{"compound": "monoclinic zirconium(IV) oxide", "system": "pair made of substitutional Cl on the O site and substitutional Nb on the Zr site, charge 0, spin 1, on the O site with 3 Zr at a mean 2.09 Å, about C1 symmetry, nucleus: Zr with 6 O at 2.04 to 2.26 Å and 1 Cl at 2.62 Å, 3.6 Å from the atom with the most spin", "method": "r2SCAN on HSE06 geometries", "remark": "not checked against measurements", "CQ(⁹¹Zr) [MHz]": -37.5}
{"compound": "hafnium zirconate", "space_group": "Pc, no. 7", "system": "pair made of substitutional W on the Hf site and a native O interstitial, polar orthorhombic phase, Hf and Zr in alternate (001) planes, charge +1, spin 1/2, about C1 symmetry, nucleus: Zr with 8 O at 2.13 to 2.46 Å, 4.4 Å from the atom with the most spin", "method": "PBEsol on HSE06 geometries", "remark": "not checked against measurements; this charge is never the stable one", "CQ(⁹¹Zr) [MHz]": 14.5}
{"compound": "low quartz (silicon(IV) oxide)", "system": "pair made of substitutional Sn on the Si site and substitutional Zr on the Si site, charge +1, spin 1/2, about C1 symmetry, nucleus: Zr with 6 O at 1.89 to 2.74 Å, part of the defect, 2.33 Å from the atom with the most spin", "method": "r2SCAN on HSE06 geometries", "CQ(⁹¹Zr) [MHz]": -69.1, "net unpaired spin inside the atomic Voronoi polyhedron [electrons]": -0.013}
{"compound": "wurtzite AlN", "space_group": "P63mc", "system": "B on Al's site next to Zr on Al's site, charge -1, spin 1, about Cs symmetry, nucleus: Zr with 5 N at 2.13 to 2.60 Å, part of the defect and with the most spin", "method": "HSE06", "remark": "not checked against measurements; sensitive to the k-mesh", "CQ(⁹¹Zr) [MHz]": 23.6, "asymmetry of the EFG tensor": 0.78}
{"compound": "zircon (ZrSiO4)", "system": "pair made of substitutional La on the Zr site and substitutional La on the Zr site, charge +2, spin 2, about C2 symmetry, nucleus: Zr with 8 O at 2.05 to 2.30 Å, 2.11 Å from the atom with the most spin, mean of 2 alike", "method": "HSE06", "remark": "the defect's images may have set the spin's place", "CQ(⁹¹Zr) [MHz]": 20.2, "asymmetry of the EFG tensor": 0.77, "net unpaired spin inside the atomic Voronoi polyhedron [electrons]": -0.016, "PAW-sphere s spin population of the atom [electrons]": -0.003, "p-orbital spin population in the atom's PAW sphere [electrons]": -0.001, "atomic d spin population ρd (PAW sphere) [electrons]": -0.012}
{"compound": "A-type lanthanum sesquioxide", "system": "pair made of substitutional N on the O site and substitutional Zr on the La site, charge +3, spin 1/2, on the O site with 4 La at a mean 2.39 Å, about C1 symmetry, nucleus: Zr with 5 O at 2.08 to 2.17 Å and 1 N at 2.25 Å, part of the defect, 2.25 Å from the atom with the most spin", "method": "DD-PBE0 on HSE06 geometries", "CQ(⁹¹Zr) [MHz]": -35.4, "net unpaired spin inside the atomic Voronoi polyhedron [electrons]": -0.002}